{"compound": "hafnium titanium sulfide (HfTiS4)", "space_group": "#164", "system": "-1% (0001) biaxial strain", "method": "rev-vdW-DF2", "volume per atom [A^3/atom]": 20.1}
{"compound": "Ag6AlSb", "space_group": "Pmm2", "method": "MACE-MPA-0 (machine-learned potential)", "volume per atom [A^3/atom]": 18.7}
{"compound": "Ga7AlP2As6", "space_group": "R3", "method": "GFN1-xTB (tight binding)", "volume per atom [A^3/atom]": 21.4}
{"compound": "Hf3Nb2C5", "space_group": "R-3m", "system": "at 5 GPa", "method": "DFT-r2SCAN", "volume per atom [A^3/atom]": 11.7}